1. CaZn2Si (R-3m): r2SCAN+SOC DOS near EF (about ±0.2 eV) 0.408 states/eV per atom, average band velocity magnitude at EF 6.607 10⁵ m/s
2. TiRuGe (P-6m2): OFR2 DOS near EF (about ±0.2 eV) 0.859 states/eV per atom, average band velocity magnitude at EF 3.538 10⁵ m/s
3. LaRh2Zn3 (P6/mmm), -1% uniaxial strain along [1-100]: HSE06 DOS near EF (about ±0.2 eV) 0.515 states/eV per atom, strain energy Es 0.353 meV atom⁻¹, tension-positive uniaxial stress -0.643 GPa
4. Ta3NbRh4 (I4/mmm): PBEsol DOS near EF (about ±0.2 eV) 0.767 states/eV per atom, Voigt–Reuss–Hill shear modulus 95.21 GPa, E_VRH 254.3 GPa, elastic tensor component C11 421.9 GPa, elastic tensor component C12 145.0 GPa, elastic tensor component C13 189.5 GPa
5. NbHfCN (I-4m2): r2SCAN+SOC DOS near EF (about ±0.2 eV) 0.267 states/eV per atom
6. SrAuIn2Ge (I4mm), +1% uniaxial strain along [110]: LDA DOS near EF (about ±0.2 eV) 0.252 states/eV per atom, strain energy Es 0.610 meV atom⁻¹, tension-positive uniaxial stress 0.792 GPa
7. Pd2Cu2InSn (I4mm), +0.8% biaxial strain in the (110) plane: vdW-DF-cx DOS near EF (about ±0.2 eV) 0.395 states/eV per atom
8. LaSc2S3 (P-3m1): WC+SOC DOS near EF (about ±0.2 eV) 0.537 states/eV per atom
9. RhAlCu6 (P4/mmm): HISS (remark: doubtful) DOS near EF (about ±0.2 eV) 0.193 states/eV per atom
10. CuGeSbTe (R3m), +3.6% shear strain between [0001] and [11-20]: HISS DOS near EF (about ±0.2 eV) 0.061 states/eV per atom, strain energy Es 2.953 meV atom⁻¹, stress in shear 0.977 GPa
11. tetragonal YSi2, +3% biaxial strain in the (110) plane: optB88-vdW DOS near EF (about ±0.2 eV) 0.346 states/eV per atom, strain energy Es 17.38 meV atom⁻¹, avg. in-plane stress (+ = tension) 4.541 GPa
12. NbIrCo (P6_3/mmc), at 8 GPa: optB86b-vdW DOS near EF (about ±0.2 eV) 0.785 states/eV per atom
13. Au5GeSb (P4/mmm): vdW-DF2 DOS near EF (about ±0.2 eV) 0.282 states/eV per atom
14. CaZrBi2 (R-3m), +2.4% uniaxial strain along [1-100], other dimensions held: r2SCAN+SOC DOS near EF (about ±0.2 eV) 0.266 states/eV per atom, average band velocity magnitude at EF 5.019 10⁵ m/s
15. VRuNi2 (P4/mmm): HISS DOS near EF (about ±0.2 eV) 0.613 states/eV per atom, average band velocity magnitude at EF 3.688 10⁵ m/s, Voigt–Reuss–Hill shear modulus 123.6 GPa, E_VRH 322.9 GPa, elastic tensor component C11 386.6 GPa, elastic tensor component C12 266.7 GPa
16. Ag3Pt (I4/mmm): r2SCAN DOS near EF (about ±0.2 eV) 0.268 states/eV per atom, average band velocity magnitude at EF 10.09 10⁵ m/s, ħω_p (directional average) 6.659 eV, ħω_p,ab 6.695 eV, Drude plasma energy ħω_p along the c axis 6.586 eV, direction-averaged ρλ 11.85 10⁻¹⁶ Ω m²